{"formula": "amorphous Zr69Mg31 oxide", "xc": "r2SCAN+rVV10", "remark": "a learned potential made the glass; this method failed its lab check; its conductivities tend to be low", "AF thermal conductivity at 300 K [W m⁻¹ K⁻¹]": 1.09, "thermal diffusivity D at T = 300 K [mm²/s]": 0.422}
{"formula": "non-crystalline SiO2–GeO2–Nb2O5 (66.7 mol% SiO2, 27.5 mol% GeO2, 5.8 mol% Nb2O5)", "xc": "r2SCAN+rVV10", "remark": "a learned potential made the glass; this method failed its lab check; its conductivities tend to be low", "AF thermal conductivity at 300 K [W m⁻¹ K⁻¹]": 0.713, "thermal diffusivity D at T = 300 K [mm²/s]": 0.415}
{"formula": "non-crystalline Al2O3–SiO2–Li2O (47.6 mol% Al2O3, 38.7 mol% SiO2, 13.7 mol% Li2O)", "xc": "r2SCAN+rVV10", "remark": "a learned potential made the glass; this method failed its lab check; its conductivities tend to be low", "AF thermal conductivity at 300 K [W m⁻¹ K⁻¹]": 1.22, "thermal diffusivity D at T = 300 K [mm²/s]": 0.536}
{"formula": "non-crystalline Nb2O5–TiO2 (34.2 mol% Nb2O5, 65.8 mol% TiO2)", "xc": "r2SCAN+rVV10", "remark": "a learned potential made the glass; this method failed its lab check; its conductivities tend to be low", "AF thermal conductivity at 300 K [W m⁻¹ K⁻¹]": 0.961, "thermal diffusivity D at T = 300 K [mm²/s]": 0.406}
{"formula": "non-crystalline SiO2–Al2O3–TiO2 (74 mol% SiO2, 15.6 mol% Al2O3, 10.4 mol% TiO2)", "xc": "r2SCAN+rVV10", "remark": "a learned potential made the glass; this method failed its lab check; its conductivities tend to be low", "AF thermal conductivity at 300 K [W m⁻¹ K⁻¹]": 0.861, "thermal diffusivity D at T = 300 K [mm²/s]": 0.484}
{"formula": "non-crystalline HfO2–Nb2O5–Y2O3 (74.2 mol% HfO2, 18.2 mol% Nb2O5, 7.5 mol% Y2O3)", "xc": "r2SCAN+rVV10", "remark": "a learned potential made the glass; this method failed its lab check; its conductivities tend to be low", "AF thermal conductivity at 300 K [W m⁻¹ K⁻¹]": 0.823, "thermal diffusivity D at T = 300 K [mm²/s]": 0.339}
{"formula": "non-crystalline Ge31Te17Se52 (at.%)", "xc": "r2SCAN+rVV10", "remark": "a learned potential made the glass; this method failed its lab check; its conductivities tend to be low", "AF thermal conductivity at 300 K [W m⁻¹ K⁻¹]": 0.139, "thermal diffusivity D at T = 300 K [mm²/s]": 0.112}
{"formula": "amorphous As44Si20Se36", "xc": "r2SCAN+rVV10", "remark": "a learned potential made the glass; this method failed its lab check; its conductivities tend to be low", "AF thermal conductivity at 300 K [W m⁻¹ K⁻¹]": 0.144, "thermal diffusivity D at T = 300 K [mm²/s]": 0.109}
{"formula": "non-crystalline C51H49 (ρ = 1.536 g/cm³)", "xc": "r2SCAN+rVV10", "remark": "a learned potential made the glass; this method failed its lab check; its conductivities tend to be low", "AF thermal conductivity at 300 K [W m⁻¹ K⁻¹]": 0.689, "thermal diffusivity D at T = 300 K [mm²/s]": 0.390}
{"formula": "non-crystalline Al2O3–La2O3–ZrO2 (53.5 mol% Al2O3, 21.9 mol% La2O3, 24.6 mol% ZrO2)", "xc": "r2SCAN+rVV10", "remark": "a learned potential made the glass; this method failed its lab check; its conductivities tend to be low", "AF thermal conductivity at 300 K [W m⁻¹ K⁻¹]": 0.925, "thermal diffusivity D at T = 300 K [mm²/s]": 0.402}
{"formula": "non-crystalline Ge13Sb9Te71Se7 (at.%)", "xc": "r2SCAN+rVV10", "remark": "a learned potential made the glass; this method failed its lab check; its conductivities tend to be low", "AF thermal conductivity at 300 K [W m⁻¹ K⁻¹]": 0.132, "thermal diffusivity D at T = 300 K [mm²/s]": 0.115}
{"formula": "non-crystalline Ge36As20Te19Se25 (at.%)", "xc": "r2SCAN+rVV10", "remark": "a learned potential made the glass; this method failed its lab check; its conductivities tend to be low", "AF thermal conductivity at 300 K [W m⁻¹ K⁻¹]": 0.158, "thermal diffusivity D at T = 300 K [mm²/s]": 0.116}
{"formula": "non-crystalline Ta2O5–Ga2O3–TiO2–Nb2O5 (50 mol% Ta2O5, 16.4 mol% Ga2O3, 27.6 mol% TiO2, 6 mol% Nb2O5)", "xc": "r2SCAN+rVV10", "remark": "a learned potential made the glass; this method failed its lab check; its conductivities tend to be low", "AF thermal conductivity at 300 K [W m⁻¹ K⁻¹]": 0.753, "thermal diffusivity D at T = 300 K [mm²/s]": 0.328}
{"formula": "non-crystalline HfO2–MgO–TiO2–SiO2 (60 mol% HfO2, 23 mol% MgO, 12 mol% TiO2, 5 mol% SiO2)", "xc": "r2SCAN+rVV10", "remark": "a learned potential made the glass; this method failed its lab check; its conductivities tend to be low", "AF thermal conductivity at 300 K [W m⁻¹ K⁻¹]": 0.852, "thermal diffusivity D at T = 300 K [mm²/s]": 0.331}
{"formula": "non-crystalline Al0.69Si0.31O0.97N0.46", "xc": "r2SCAN+rVV10", "remark": "a learned potential made the glass; this method failed its lab check; its conductivities tend to be low", "AF thermal conductivity at 300 K [W m⁻¹ K⁻¹]": 1.36, "thermal diffusivity D at T = 300 K [mm²/s]": 0.589}
{"formula": "amorphous Hf87Si13 oxynitride with 7% N", "xc": "r2SCAN+rVV10", "remark": "a learned potential made the glass; this method failed its lab check; its conductivities tend to be low", "AF thermal conductivity at 300 K [W m⁻¹ K⁻¹]": 0.781, "thermal diffusivity D at T = 300 K [mm²/s]": 0.316}
{"formula": "non-crystalline As19Te34Se47 (at.%)", "xc": "r2SCAN+rVV10", "remark": "a learned potential made the glass; this method failed its lab check; its conductivities tend to be low", "AF thermal conductivity at 300 K [W m⁻¹ K⁻¹]": 0.137, "thermal diffusivity D at T = 300 K [mm²/s]": 0.110}
{"formula": "non-crystalline Si0.69La0.21Al0.1O0.74N0.74", "xc": "r2SCAN+rVV10", "remark": "a learned potential made the glass; this method failed its lab check; its conductivities tend to be low", "AF thermal conductivity at 300 K [W m⁻¹ K⁻¹]": 0.866, "thermal diffusivity D at T = 300 K [mm²/s]": 0.433}
{"formula": "non-crystalline As11Te59Se30 (at.%)", "xc": "r2SCAN+rVV10", "remark": "a learned potential made the glass; this method failed its lab check; its conductivities tend to be low", "AF thermal conductivity at 300 K [W m⁻¹ K⁻¹]": 0.130, "thermal diffusivity D at T = 300 K [mm²/s]": 0.110}
{"formula": "non-crystalline O66.67Sn33.33", "xc": "r2SCAN+rVV10", "remark": "a learned potential made the glass; this method failed its lab check; its conductivities tend to be low", "AF thermal conductivity at 300 K [W m⁻¹ K⁻¹]": 0.780, "thermal diffusivity D at T = 300 K [mm²/s]": 0.325}
{"formula": "amorphous Hf55Ba39La6 oxide", "xc": "r2SCAN+rVV10", "remark": "a learned potential made the glass; this method failed its lab check; its conductivities tend to be low", "AF thermal conductivity at 300 K [W m⁻¹ K⁻¹]": 0.591, "thermal diffusivity D at T = 300 K [mm²/s]": 0.288}
{"formula": "non-crystalline Ge19Sb17Se64 (at.%)", "xc": "r2SCAN+rVV10", "remark": "a learned potential made the glass; this method failed its lab check; its conductivities tend to be low", "AF thermal conductivity at 300 K [W m⁻¹ K⁻¹]": 0.139, "thermal diffusivity D at T = 300 K [mm²/s]": 0.109}
{"formula": "amorphous In74Zn26 oxide", "xc": "r2SCAN+rVV10", "remark": "a learned potential made the glass; this method failed its lab check; its conductivities tend to be low", "AF thermal conductivity at 300 K [W m⁻¹ K⁻¹]": 0.793, "thermal diffusivity D at T = 300 K [mm²/s]": 0.313}
{"formula": "non-crystalline HfO1.19N0.54", "xc": "r2SCAN+rVV10", "remark": "a learned potential made the glass; this method failed its lab check; its conductivities tend to be low", "AF thermal conductivity at 300 K [W m⁻¹ K⁻¹]": 0.830, "thermal diffusivity D at T = 300 K [mm²/s]": 0.334}